Simulation summary

compound; case; method; remark; lower bound on log10(r_uptake on Co(0001) / r_uptake on HfO2) at 250 °C; lower bound on log10(r_uptake on Co(0001) / r_uptake on HfO2) at 400 °C; upper limit of the common logarithm of the uptake rate on Co(0001) divided by that on HfO2, 250 °C; upper limit of the common logarithm of the uptake rate on Co(0001) divided by that on HfO2, 400 °C
clean Co(0001) vs. amorphous HfO2 with 6.7 OH/nm²; "initial uptake of MoO2Cl2 after the inhibitor acetylacetone (enol) (100 Pa; a full layer wherever it stays), precursor pressure at the surface 10 Pa"; transition-state theory on r²SCAN+rVV10 (no better than guessing on published processes); "this method missed its lab check on sticking probabilities; first steps on ideal surfaces, not a film's selectivity; one patch of a glass that a learned potential made; the limits are for a further step that takes 1 s or no time; this approach missed its lab check on selectivity; uptake on Co(0001) is rough; uptake on HfO2 is rough"; 0.7; -2.3; 2.9; 2.4